Simulation summary

HgNiO₂ (R3̄m), temperature: 300 by Boltzmann equation in r2SCAN+U (remark: without scattering by spins) -> directionally averaged κ_L at room temperature (BTE, r2SCAN+U) 21.42 W/m·K, smallest principal value of the r2SCAN+U lattice thermal conductivity tensor at room temperature 17.28 W/m·K, κ_lat anisotropy (most conductive over least conductive direction) at room temperature calculated with r2SCAN+U 1.7
Cu₃Al₁₃O₂₆H₁₀ (R3̄m) by DFT (r2SCAN) (remark: without LO-TO splitting) -> highest phonon wavenumber at q = 0 (without LO–TO splitting) 2069 1/cm
Li₂LuYFe₂H₁₂ (P4̄m2) by DFT (r2SCAN) -> lattice thermal conductivity along the a axis at room temperature from the Boltzmann transport equation with r2SCAN 5.28 W/m·K, κ_L along b at room temperature (r2SCAN, phonon BTE) 5.28 W/m·K, lattice thermal conductivity along [001] at room temperature obtained by solving the BTE with r2SCAN force constants 4.31 W/m·K, Λ_50 at room temperature (phonon BTE, r2SCAN) 42.2 nm, isotopically pure average lattice thermal conductivity at room temperature (r2SCAN, BTE) 4.97 W/m·K, Γ_4ph/Γ_total of heat-carrying phonons at room temperature (r2SCAN, BTE) 7.0 %
CdGa₂GeSb₄ (I4̄) by r2SCAN+rVV10, with independent particles -> thin-film extinction coefficient (k) at λ = 365 nm 2.60, refractive index n of the film at 365 nm 3.72
Ba2Ni2Cu (Cm) by DFT (r2SCAN) -> largest site-resolved magnetic moment 0.11 Bohr magnetons, saturation magnetisation μ_0M_s 0.00 T, absolute spin polarisation at the Fermi level 0.00 %, ferromagnetic stabilization energy relative to the lowest competing magnetic order -20 meV per magnetic atom
Cu₄MgNb₂Te₈ (C2) by DFT (r2SCAN) -> average volume per atom 29.9 A^3/atom
ScZrPd₆ (I4mm) by DFT (r2SCAN) -> density ρ 10.11 g/cm³, E_compound − E_competing phases 51 meV atom⁻¹, E_coh 5.12 eV per atom, total density of states (TDOS) at E_F 0.38 per eV per atom
SiC2 (P42/mmc), (100) surface by DFT (r2SCAN) -> γ_surf 1.27 J/m²
Fe₉Ga₂Ge₃Te₈ (P6̄m2) by DFT (r2SCAN) -> bulk modulus K 33 GPa
Rb2HfO3 (Cmc21) by DFT (r2SCAN) -> heat of formation -2.61 eV per atom
Na₂InAlSn₄ (P2₁) by DFT (r2SCAN) -> magnetic moment per atom 0.00 μB per atom
K2NiF4-type dibarium stannate by G0W0@r2SCAN -> calculated difference between the direct and fundamental G0W0 band gaps without excitonic effects 0.38 eV
Al₄As₂S₃ (Cmc2₁) by hybrid DFT (HSE06) -> calculated E_gap 3.61 eV
zinc monosulfide (P4₂/mnm) by G0W0@r2SCAN (with r2SCAN's spin-orbit coupling added) -> calculated smallest direct gap from G0W0 with spin-orbit coupling 3.82 eV, calculated minimum direct gap minus fundamental gap from G0W0 with spin-orbit coupling 0.00 eV
Ti₂Nb₂In (R3̄m) by DFT (r2SCAN) -> density ρ 7.19 g/cm³, E_compound − E_competing phases 92 meV atom⁻¹, E_coh 4.97 eV per atom, total density of states (TDOS) at E_F 1.26 per eV per atom
KCdInSe₃ (Cc) by r2SCAN+rVV10 -> heat of formation -0.98 eV per atom